MoOCl2 adsorbed on Si-terminated Mo5Si3(110); rev-vdW-DF2 (remark: this method missed its lab check on binding energies); adsorption Gibbs free energy ΔG_ads(T, p) at T = 200 °C and p = 10 Pa, harmonic approximation -2.47 eV; adsorption Gibbs free energy ΔG_ads(T, p) at T = 300 °C and p = 10 Pa, harmonic approximation -2.16 eV; adsorption Gibbs free energy ΔG_ads(T, p) at T = 400 °C and p = 10 Pa, harmonic approximation -1.84 eV